Calculations on Hf2S [P63/mmc] with GGA-PBEsol yield a D(E) averaged from about 0.4 eV below to about 0.4 eV above E_F of 0.486 states/eV per atom. With GGA-PBEsol, we obtain for the (10-10) surface of In2ZnMg6 [P-62m] (slab thickness = 14.0 Å) a surface formation energy of 0.71 J/m2. With r²SCAN, we obtain for the neutral point defect H_i in IrWNbO9 [P3] (36-atom cell, chemical potentials of the pure elements) an energy of formation of -1.86 eV. Calculations on Hg substituting for Al (site 6 of 9) in Pt4Cu2Al9 [P3m1] (1 in 27) with OFR2 (remark: doubtful: it includes the strain energy of another functional's geometry) yield an energy of substitution of 1.08 eV. Calculations on the (110) surface of ZrY2As3 [I4/mmm] (slab thickness = 11.3 Å) with GGA-PBEsol yield a D(E) averaged from about 0.2 eV below to about 0.2 eV above E_F of 0.277 states/eV per atom. Calculations on Sr4Sn2PO7 [Cm] (close pair) with r²SCAN+D3(BJ) yield a pair interaction energy (negative = attractive) of -4.218 eV. With r²SCAN+rVV10, we obtain for the (11-20) surface of GaMnMoC [P-3m1] (slab thickness = 4.4 Å) (remark: doubtful: it includes the strain energy of another functional's geometry) a surface formation energy of 2.39 J/m2. With HSE, we obtain for the (100) surface of Sr2Ag [Pnma] (8.8 Å film) (remark: doubtful: it includes the strain energy of another functional's geometry) a surface formation energy of 0.41 J/m2. Calculations on SnNiSb [Pmn2_1] with MACE-MPA-0 (machine-learned potential) (remark: doubtful: it relaxed to a cell whose proportions differ from the given one's by over 8%) yield a bulk modulus B_0 of 82 GPa. With BEEF-vdW, we obtain for the point defect Zn_Ga in GaCo2Cr Heusler alloy (substitution level 1/8) an energy of substitution of 0.86 eV. Calculations on a neutral Kr interstitial in H4CoO2Br2 [C2/m] (27-atom cell) with GGA-PBEsol yield a maximum host-atom displacement of 2.300 Å. With r²SCAN+SOC, we obtain for the neutral point defect Ti_Ga in GaTi2C [R-3m] (28-atom host supercell) a D(E) averaged from about 0.4 eV below to about 0.4 eV above E_F of 0.535 states/eV per atom. Calculations on the (010) surface of GaZn2Ir3 [Cmmm] (slab thickness = 12.7 Å) with LDA yield a D(E) averaged from about 0.2 eV below to about 0.2 eV above E_F of 0.756 states/eV per atom. With GGA-PBEsol, we obtain for the (100) surface of Ni2KSb2P2 [Immm] (slab thickness = 12.6 Å) a surface formation energy of 0.86 J/m2. With mBEEF, we obtain for IrNiZr [Imma] a V/N of 14.9 Å³ per atom. Calculations on AlCu3Ni4 [Pmm2] with r²SCAN+rVV10+SOC yield a D(E) averaged from about 0.4 eV below to about 0.4 eV above E_F of 0.759 states/eV per atom. With r²SCAN, we obtain for the (110) surface of Hf2Nb2Zn [I4/mmm] (9.4 Å film) a D(E) averaged from about 0.2 eV below to about 0.2 eV above E_F of 0.963 states/eV per atom. Calculations on PdMnS2 [R-3m] with GGA-PBEsol (remark: doubtful: it relaxed to a cell whose proportions differ from the given one's by over 8%) yield an elastic stiffness constant C12 of 44.93 GPa, an elastic stiffness constant C13 of 93.65 GPa, an elastic stiffness constant C33 of 422.4 GPa, an elastic stiffness constant C44 of 32.12 GPa, a largest single-site spin moment (m_max) of 1.940 Bohr magnetons and a Poisson's ratio (Hill) of 0.316. Calculations on the point defect Ir_Pt (next to 3 Hf, 1 In and 8 Pt) in InPt4Hf [P2_1/m] (substitution level 1/16) with HISS yield a D(E) averaged from about 0.4 eV below to about 0.4 eV above E_F of 0.308 states/eV per atom. Calculations on a neutral W vacancy (site 1 of 3) in TaNb2W3C3 [P3m1] (36-atom cell, from the pure elements) with HSE (remark: doubtful: it includes the strain energy of another functional's geometry) yield an energy of formation of 3.78 eV. Calculations on the neutral point defect Ga_Se in ordered In0.8Ga0.2Te0.6Se0.4 [C2/m] (30-atom cell, chemical potentials of the pure elements) with r²SCAN yield an energy of formation of 0.70 eV. Calculations on ordered Sr0.5Ca0.5Mg2AsP [Cmmm] with r²SCAN yield a heat of formation of -0.96 eV/atom. Calculations on the point defect Sb_As in ordered Ga0.25Al0.75P0.5As0.5 [Amm2] (substitution level 1/8) with DD-r²SCANH yield a computed largest energy gap near the Fermi level of 1.847 eV and a computed E_LUMO − E_HOMO of 1.847 eV. With r²SCAN, we obtain for half-Heusler MgCuSb [F-43m] a lattice constant a of 6.187 Å, a D_calc of 5.879 g/cm^3, a mean nearest-neighbor separation of 2.679 Å and a minimum interatomic distance of 2.679 Å. In the lab, it shows a = 6.164 Å (cubic). Calculations on the (110) surface of Al3NiMn2 [P4/mmm] (slab thickness = 3.9 Å) with WC yield a WF of 4.24 eV. With HSE, we obtain for the (101) surface of Cs2TeI4 [I4/mmm] (19.3 Å film) a mean nearest-neighbor separation of 3.253 Å, a film thickness t from the outermost nuclear positions of 16.60 Å and a minimum interatomic distance of 2.950 Å. Calculations on δ-Al3Pd2 with MS-PBEl yield a D(E) averaged from about 0.4 eV below to about 0.4 eV above E_F of 0.241 states/eV per atom. Calculations on the (010) surface of lead(IV) sulfide (PbS2) [Pnnm] (slab thickness = 10.5 Å) with GGA-PBEsol yield a surface formation energy of 0.21 J/m2. Calculations on HgBeS2 [Pmn2_1] with HSE yield a computed band-gap energy of 1.98 eV. With LDA, we obtain for the point defect Ge_Ga in Al2GaBN4 [I-4] (substitution level 1/5) (remark: doubtful) a total magnetic moment per cell of 0.001 Bohr magnetons and a largest single-site spin moment (m_max) of 0.000 Bohr magnetons. With GGA-PBEsol, we obtain for SrSiBi2O8 [P-3] a D_calc of 6.674 g/cm^3, a mean nearest-neighbor separation of 1.934 Å, a lattice constant a of 5.157 Å, a unit-cell parameter c of 7.148 Å and an average nearest-neighbor distance around Bi (CN = 4) of 2.030 Å. Calculations on Rb2PdCl3I [Amm2] with HSE (remark: doubtful) yield a computed largest energy gap near the Fermi level of 2.270 eV.